According to DFT-r2SCAN, orthorhombic In2Zr3Hf3 [Pmmm] has a states at the Fermi level of 0.75 per eV per atom.
At the DFT-r2SCAN level, tetragonal Rh5CoMg2B2 [P4/mbm] shows a states at the Fermi level of 0.43 per eV per atom.
At the DFT-r2SCAN level, ScAuZn [P-62m] shows a states at the Fermi level of 0.78 per eV per atom.
At the DFT-r2SCAN level, triclinic MoV2Ti6 [P-1] shows a states at the Fermi level of 1.08 per eV per atom.
According to DFT-r2SCAN, monoclinic Bi2Rh3Se2 [C2/m] has a states at the Fermi level of 0.41 per eV per atom.
According to DFT-r2SCAN, cubic Co6Y12Si [Im-3] has a states at the Fermi level of 0.52 per eV per atom.
At the DFT-r2SCAN level, rhombohedral Co9ZrMg2 [R-3m] shows a states at the Fermi level of 0.91 per eV per atom.
According to DFT-r2SCAN, tetragonal Rh5ScY4 [P4/mmm] has a states at the Fermi level of 0.41 per eV per atom.